Computed values

Crystal & Symmetry & System & Theory & Remark & Substitution energy [eV] \\
\hline
Hf2Zr4CN5 & Pmmm & S substituting for N (site 1 of 3), 1 in 20 & PBEsol & - & 2.36 \\
Li₂AgTlCl₆ & R3 & thallium-site titanium (Ti_Tl), 1/4 substitution & LDA & doubtful: it includes the strain energy of another functional's geometry & -3.74 \\
A15 V$_{3}$Pt & - & Sb substituting for Pt (Sb$_\text{Pt}$), 1 in 8 & HSE06 & - & 0.77 \\
triclinic ordered Mg$_{0.125}$Zn$_{0.875}$S$_{0.875}$Te$_{0.125}$ & P1, no. 1 & Bi substituting for Zn (Bi$_\text{Zn}$) (site 3 of 7), 1 in 14 & PBEsol & - & 2.81 \\
tetragonal Ca$_{2}$RuIr$_{3}$Si$_{4}$ & P$\bar{4}$m2, no. 115 & Pd substituting for Ru (Pd$_\text{Ru}$), 1 in 4 & r2SCAN & - & -0.22 \\
γ2-Mn$_{5}$Al$_{8}$ & - & Co substituting for Mn (Co$_\text{Mn}$) (next to 6 Al and 6 Mn), 1 in 10 & HSE06 & doubtful & -0.87 \\
rock-salt titanium(IV) carbide & Fm$\bar{3}$m, no. 225 & Na substituting for Ti (Na$_\text{Ti}$), 1 in 16 & HSE06 & - & 8.83 \\
rhombohedral Sr$_{5}$Mg & R32, no. 155 & Hf substituting for Sr (Hf$_\text{Sr}$) (next to 3 Mg and 9 Sr), 1 in 20 & r2SCAN & - & 2.72 \\